compound, space group, case, method, remark, result
amorphous indium gallium zinc oxide with an atomic ratio of In:Ga:Zn = 4:2:3, -, "In atom (with a share of the trapped electrons; neighbours O at 2.13, 2.14, 2.14 and 2.32 Å; nearest metal Ga at 2.61 Å; 4.18 Å from the defect) at interstitial H (charge -1; as a hydroxyl; nearest metals Zn at 2.3 Å, Ga at 2.3 Å, Zn at 2.6 Å, Zn at 2.7 Å and In at 2.7 Å)", LAK ΔSCF on r²SCAN geometries, "not checked against measurements; a learned potential made the glass; metals trap two of the electrons, and in HSE06 such forms are almost never as stable as charge +1; without the cell's charged background, about 0.2 eV higher per unit of positive charge", core-level In 3d binding-energy shift (relative to its element's mean in the defect-free film) -0.49 eV
hafnon (HfSiO4), -, "Mn_Hf center, ground-state structure at each charge state q", hybrid DFT (HSE06), the supercell may bias an open shell's anisotropy; not checked against measurements, "lowest principal value of the elastic dipole (positive if it expands the crystal) (charge -1, Fermi level at the valence band top) -9.6 eV; middle principal value of the elastic dipole (positive if it expands the crystal) (charge -1, Fermi level at the valence band top) -5.5 eV; highest principal value of the elastic dipole (positive if it expands the crystal) (charge -1, Fermi level at the valence band top) 3.7 eV"
formation of MoO2(HCl)N* from MoO2(NH)Cl* on the Mo/N-terminated (001) surface of β-Mo2N, -, -, harmonic transition-state theory on rev-vdW-DF2, this method missed its lab check on barriers; the program warned about an electronic state, log10 of the forward rate constant in s⁻¹ (200 °C) -9.2; log10 of the forward rate constant in s⁻¹ (300 °C) -5.1; log10 of the forward rate constant in s⁻¹ (400 °C) -2.2
the reaction Ta(NH3)I3* → Ta(NH3)I2* + I* on N-terminated ε-TaN(10-11), -, -, harmonic transition-state theory on RPBE//rev-vdW-DF2, the saddle has no imaginary mode on a rigid slab, "log10 of the forward rate constant in s⁻¹ (200 °C) 12.1; log10 of the forward rate constant in s⁻¹ (300 °C) 12.2; log10 of the forward rate constant in s⁻¹ (400 °C) 12.2; log10 of the backward rate constant in s⁻¹ (300 °C, per site at unit coverages) 4.1"
gas-phase dissociative electron attachment e⁻ + SiMe2(NHtBu) → SiMe(NHtBu) + CH3⁻, -, -, PBE0-D3(BJ)//ωB97X-D3(BJ), not checked against measurements, thermochemical threshold energy at 0 K 2.21 eV
Ag2 Sr3, "R-3, rhombohedral", r2SCAN-optimized geometry, LAK, -, mean Fermi velocity 3.90 ×10⁵ m/s
gas-phase ligand exchange Pt(MeCp)(CH3)3 + SiH2Cl2 → PtH(MeCp)(CH3)2 + SiHCl2CH3, -, -, PW6B95-D3(BJ)//ωB97X-D3(BJ), not checked against measurements, reaction enthalpy at 298 K -70.8 kJ/mol
cyclo[CH2CH2CH2CH2CH] adsorbed on Si-terminated NbSi2(10-12), -, -, RPBE//rev-vdW-DF2, the same calculation in rev-vdW-DF2 missed its lab check, formation energy (against CH4(g) and H2(g)) 4.59 eV
V_O in amorphous In-Ga-Zn-O (In:Ga:Zn = 1:3:6 at. ratio), -, "number of atoms: 154, sample index: 5, Fermi level: CBM, reference: ½O2", DD-PBE0, a learned potential made the glass; not checked against measurements, lowest formation energy plus long-range migration barrier (charge +2) 5.07 eV
the gas-phase ligand exchange Ru(C2H5)Cp(CO)2 + AlCl3 → Ru(C2H5)Cl(CO)2 + AlCpCl2, -, -, ωB97M-V//ωB97X-D3(BJ), -, Eckart tunneling factor at the highest transition state (100 °C) 1; Eckart tunneling factor at the highest transition state (200 °C) 1; Eckart tunneling factor at the highest transition state (300 °C) 1; Eckart tunneling factor at the highest transition state (400 °C) 1
"non-crystalline SiO2 with 4.1 OH nm⁻², on which O-H* + MoOCl4 → O-MoOCl3* + HCl has taken place", -, "H2 adsorbed, cell footprint 1.45 nm²", r²SCAN+rVV10, one patch of a glass that a learned potential made; the slab has a lower form, shortest distance from the molecule's H to the surface's Cl 3.47 Å; net Bader charge of the adsorbed molecule 0.00 e
amorphous indium gallium oxide (In:Ga = 1:1 in atomic ratio) with interstitial hydrogen, -, "charge -1 (hydroxyl), O–Ga bond length 1.89 Å, O–In 2.30 and 2.46 Å, H to next O 2.09 Å", DFT (r2SCAN), a learned potential made the glass; this method's wavenumbers just missed their lab check, harmonic O-H stretch wavenumber 3503 cm-1; O-H bond length 0.980 Å; Bader charge of H 0.62 e
"a-InGaZnO4 (low density, 5.24 g/cc)", -, "O vacancy (charge +1; the missing O was bonded to 2 Ga and 1 Zn; nearest metals Ga at 1.8 Å, Ga at 1.8 Å, Zn at 2.1 Å, Zn at 2.9 Å and Zn at 3.6 Å)", hybrid DFT (HSE06), not checked against measurements; a learned potential made the glass; the structure isn't a minimum in HSE06, energy relative to the mean of the two neighbouring charge states (positive if this form is never stable) 1.08 eV
aqueous oxidation of the Si-Si bond of Si(SiH3)2(OH)-SiH3 (a cluster model of silicon) by H2O2 with F⁻, -, "multi-step oxidation pathway, 3 extra explicit waters, 1 mol L⁻¹ pre-associated etchant", ωB97M-V/C-PCM//B3LYP-D4, this method missed its lab check, "Gibbs energy of the reactant complex relative to the separated reactants (25 °C) 12.2 kJ/mol; Gibbs energy of the first transition state relative to the separated reactants (Si-O forms and H transfer, 25 °C) 62.6 kJ/mol; Gibbs energy of the intermediate relative to the separated reactants (with the bond whole, 25 °C) 60.3 kJ/mol; Gibbs energy of the second transition state relative to the separated reactants (Si-O forms, Si-Si breaks, O-O breaks and H transfer, 25 °C) 69.1 kJ/mol; Gibbs energy of the product complex relative to the separated reactants (25 °C) -503.7 kJ/mol"
one Sn atom on free-standing monolayer h-BN with a single B vacancy, -, -, r²SCAN+rVV10, this method missed its lab check, "binding energy (at its deepest site, against the free atom, positive if bound) 7.55 eV; energy relative to bulk Sn (at its deepest site) -4.16 eV; energy relative to an adatom on the pristine sheet (at its deepest site) -6.99 eV"
nitrogen incorporated in place of oxygen in an amorphous In-Zn-O network (In-to-Zn ratio of 1 to 2), -, "O site, d(O–Zn) = 1.95, 2.03 Å and d(O–In) = 2.12, 2.51 Å in the pristine structure", hybrid DFT (HSE06), "a learned potential made the glass; not checked against measurements, and a related check on crystals missed; the RPA puts such levels lower in energy; one site in one model; includes a lasting rearrangement of the glass", transition level below conduction band (+1/-1) 0.49 eV
"substrate-free HfO2 film 4 cation layers thick, cut parallel to the (001) plane of the non-polar Pbcn crystal", -, "orientation given in the axes of a 4.9 × 5.7 × 5.2 Å cell, both faces clean", HSE06 on r²SCAN+rVV10 geometries, not checked against measurements; the k-mesh can miss a band edge, "electron affinity (from the bulk band edge, mean of both faces) 1.95 eV"
"thermally activated (plasma-free) ALD of Mo3Si on Mo3Si(110) with Si termination, half-cycles in the order MoI4, SiH3CH3", -, "doses: 10 Pa for 2 s then 100 Pa for 10 s, with 5 s purges", a mean-field microkinetic model on r²SCAN+rVV10//rev-vdW-DF2 (worse than guessing on published processes), "this model missed its lab check; growth from the precursor alone may be false; saturation is unsure, as dense layers rebuild the surface; no growth of Mo3Si, with solid C favoured; that may be false, as this functional puts deposition too far uphill", net Mo growth per cycle (100 °C) 0.00 atoms/nm²; net Si growth per cycle (100 °C) 0.00 atoms/nm²; net Mo growth per cycle (300 °C) 0.00 atoms/nm²; net Si growth per cycle (300 °C) 0.00 atoms/nm²; net Mo growth per cycle (400 °C) 0.00 atoms/nm²; net Si growth per cycle (400 °C) 0.00 atoms/nm²
a-InZnO (In:Zn = 5:1), -, "O atom (neighbours Zn at 1.98 Å (which has 4 O), In at 2.08 Å (5 O), In at 2.16 Å (5 O), In at 2.31 Å (6 O); 2.43 Å from the defect) at interstitial H (charge 0; as H on metal; nearest metals Zn at 1.7 Å, In at 2.1 Å, In at 3.0 Å, In at 3.1 Å and In at 3.2 Å)", HSE06 on r²SCAN geometries, a learned potential made the glass; the structure isn't a minimum in HSE06; this form is never the stable one in HSE06, isotropic ¹⁷O hyperfine coupling -27.6 MHz; principal ¹⁷O hyperfine value (smallest in size) -13.5 MHz; principal ¹⁷O hyperfine value (middle in size) -13.6 MHz; principal ¹⁷O hyperfine value (largest in size) -55.6 MHz
pair of neutral Y and Hg atoms in vacuum, -, "lowest state found, V(r)/(Z_1Z_2e²/4πε_0r)", scalar-relativistic r²SCAN, not checked against measurements, screening function (1.4 Å apart) 0.00157; screening function (1.5 Å apart) 0.00114; screening function (1.6 Å apart) 0.000838; screening function (1.8 Å apart) 0.000450; screening function (2 Å apart) 0.000234; screening function (2.2 Å apart) 0.000112
"threefold-coordinated Ge with two Si and one Ge neighbours and an unpaired dangling bond, near SiO2 on relaxed Si0.5Ge0.5(001)", -, "located in Si0.5Ge0.5, interface 2 at a distance of 0.5 Å", HISS, one site in one model; the same calculation in HSE06 failed its lab check on Si and SiC, transition level above valence band of Si0.5Ge0.5 (0/-1) 0.44 eV
alpha-Al2O3, "R-3c, rhombohedral", "H_i center, charge 0, spin 1/2, about S6 symmetry, nucleus: O with 4 Al at 1.85 to 1.97 Å, 4.23 Å from the atom with the most spin, mean of 6 alike", hybrid DFT (HSE06), this charge is never the stable one, principal ¹⁷O hyperfine value (smallest in size) -1.09 MHz; principal ¹⁷O hyperfine value (middle in size) -1.14 MHz; principal ¹⁷O hyperfine value (largest in size) -2.08 MHz; core-polarization part of the isotropic ¹⁷O hyperfine coupling 0.14 MHz
4H-SiC, -, "(Cl_C + V_Si) complex, 4H polytype, charge +1, spin 1, on the hexagonal site of Si and the quasi-cubic site of C, about Cs symmetry, nucleus: Si with 4 C at 1.83 to 1.91 Å, 1.83 Å from the atom with the most spin, mean of 2 alike", DD-PBE0 on HSE06 geometries, -, net spin on the atom (in its Voronoi cell) 0.003 electrons
amorphous indium gallium zinc oxide with an atomic ratio of In:Ga:Zn = 2:1:2, -, "Ga atom (neighbours O at 1.84, 1.87 and 1.88 Å; nearest metal In at 3.03 Å; 1.68 Å from the defect) with the most spin in its sphere at an O vacancy (charge +1; the missing O was bonded to 2 Ga and 1 Zn; nearest metals Ga at 1.7 Å, Zn at 2.0 Å, Ga at 2.3 Å, Zn at 3.0 Å and In at 3.1 Å)", DFT (r2SCAN), not checked against measurements; a learned potential made the glass; it may ionize in a larger cell; this method's Ga and In couplings were 30 to 70% too small in two measured radicals; the isotropic part lacks core polarization; this form is never the stable one in HSE06, isotropic ⁶⁹Ga hyperfine coupling 2049 MHz; principal ⁶⁹Ga hyperfine value (smallest in size) 1987 MHz; principal ⁶⁹Ga hyperfine value (middle in size) 1990 MHz; principal ⁶⁹Ga hyperfine value (largest in size) 2170 MHz
Si, -, "(N_Si + Zn_Si) complex, in the q = -1 charge state", DFT (r2SCAN), such values missed their lab check; one k-point can split like atoms by about 0.3 eV; the frozen core may make Si's shifts 10 to 20% too large, initial-state Si 2p binding-energy shift from the perfect crystal (one atom 2.5 Å from the defect's centre) 0.74 eV; initial-state Si 2p binding-energy shift from the perfect crystal (mean over 2 atoms 2.6 Å from the defect's centre) 0.76 eV; initial-state Si 2p binding-energy shift from the perfect crystal (mean over 3 atoms 3.1 Å from the defect's centre) -0.93 eV; initial-state Si 2p binding-energy shift from the perfect crystal (mean over 5 atoms 3.8 Å from the defect's centre) -0.11 eV; initial-state Si 2p binding-energy shift from the perfect crystal (mean over 2 atoms 4.1 Å from the defect's centre) -0.41 eV; initial-state Si 2p binding-energy shift from the perfect crystal (mean over 3 atoms 4.7 Å from the defect's centre) -0.22 eV
B2 Lu1 Os1, "Pnma, orthorhombic", "relaxed using the r2SCAN functional, b the shortest axis and c the longest", PBEsol + Boltzmann transport with a constant mean free path, not checked against measurements, "transverse orbital magnetoresistance Δρ/ρ (averaged over three axes, with field times mean free path at 100 T nm) 2.0 %; transverse orbital magnetoresistance Δρ/ρ (averaged over three axes, with field times mean free path at 1000 T nm) 58 %; longitudinal orbital magnetoresistance Δρ/ρ (averaged over three axes, with field times mean free path at 100 T nm) 1.1 %; longitudinal orbital magnetoresistance Δρ/ρ (averaged over three axes, with field times mean free path at 1000 T nm) 19 %"
the transition state of the gas-phase reaction HF + cyclo[OSiH2OSiH2] → HOSiH2OSiH2F, -, singlet path; second reactant: a molecular model of a siloxane ring of two Si; surface modeled: silica, ωB97X-D3(BJ), -, magnitude of the imaginary frequency 822 cm-1; total Hirshfeld charge on the first reactant's atoms -0.03 e
"lone Ru ad-atom directly on ZrN(100), with no layer in between", -, -, r²SCAN+rVV10, this method missed its lab check on metal adatoms; the program warned about an electronic state, adsorption energy from the free atom (negative if bound) -4.492 eV
parallel-aligned MoS2 bilayer undergoing in-plane interlayer translation from AbA BcB to AbA CaC registry, -, "biaxially strained by +2%, stacking written from the bottom layer up, anion sites capitalized", r²SCAN+rVV10, not checked against measurements, peak interlayer shear stress 468 MPa; 2D elastic constant C11 of one layer 125.4 N/m; 2D elastic constant C12 of one layer 31.9 N/m
clean (111) facet of Cu, -, "tetrakis(dimethylamido)hafnium adsorbed on a full inhibitor layer of butyl(dimethylamino)dimethylsilane (bound by SiMe2(nBu)(NMe2) → SiC8H20N* + ½ H2; 1.3 per nm²), cell footprint 1.48 nm²", transition-state theory on optB88-vdW//r²SCAN+rVV10, not checked against measurements; with estimated vibrations, Arrhenius activation energy of molecular desorption (250 °C) 0.98 eV; log10 of the rate constant of molecular desorption in s⁻¹ (150 °C) 7.4; log10 of the rate constant of molecular desorption in s⁻¹ (250 °C) 9.6; log10 of the rate constant of molecular desorption in s⁻¹ (350 °C) 11.1
the reaction Ti(NH2)F4* → Ti(HF)(NH)F3* on N/Ti-terminated TiN(100), -, -, harmonic transition-state theory on r²SCAN+rVV10//rev-vdW-DF2, "the same calculation in rev-vdW-DF2 missed its lab check on barriers; no saddle, and the path may rise further", log10 of the forward rate constant in s⁻¹ (200 °C) -4.5; log10 of the forward rate constant in s⁻¹ (300 °C) -1.3; log10 of the forward rate constant in s⁻¹ (400 °C) 0.8; log10 of the backward rate constant in s⁻¹ (300 °C) 13.1
Ga2O3 in the amorphous phase, -, "O atom (bonded to 3 Ga; 3.33 Å from the defect) at interstitial H (charge -1; as a hydroxyl; nearest metals Ga at 2.4 Å, Ga at 2.7 Å, Ga at 3.6 Å, Ga at 3.7 Å and Ga at 3.7 Å)", DFT (r2SCAN), "such values missed their lab check; a learned potential made the glass; metals trap two of the electrons, and in HSE06 such forms are almost never as stable as charge +1; the sign means little, as η is near 1", quadrupole coupling C_Q of ¹⁷O 4.53 MHz; field-gradient asymmetry η 0.92